Computed values

formula  space group  method  result
SbP5  P21/m  HSE06  computed band gap with spin-orbit coupling 0.00 eV
FeV7  I4/mmm, #139  r2SCAN  largest spin moment within a sphere 1.39 μB
LuAgRb2Cl6  Fm-3m, #225  r2SCAN+rVV10  formation energy -2.15 eV per atom
UOIBr2  C2/m, #12  r2SCAN+rVV10  hole mass (along b) 0.46 m_e; hole mass (at 10° from a) 34 m_e